| crystal | space group | system | functional | remark | near-Fermi-level density of states (DOS, window half-width ≈ 0.2 eV) [states/eV per atom] |
|---|---|---|---|---|---|
| Pd3Cu | - | (0001) film, about 9 Å thick, with Mn for the outermost Cu | r2SCAN | doubtful | 0.799 |
| Pd4 Rh1 | R-3m | (10-11) slab, 4.7 Å thick film | rev-vdW-DF2 | doubtful: the average over energy may be far from the value at the Fermi level itself, and can even change the other way | 2.007 |